{"formula": "Zr at the coincidence interface of Cu(111) with N-terminated WC-type TaN(0001)", "case": "most stable site, one solute atom per 0.66 nm², matched at 4:3 surface cells, rotated by 30°, TaN strained by -0.6% and -0.6%", "xc": "r2SCAN", "remark": "an idealized interface, with no sites tried inside the TaN; the two sides sheared, so it depends on the coverage", "distance between the zirconium solute and its closest nitrogen neighbor [angstrom]": 2.08, "distance between the zirconium solute and its closest copper neighbor [angstrom]": 2.59, "Q_Bader(Zr solute) [e]": 1.93, "Zr solute Voronoi volume [Å³]": 11.6}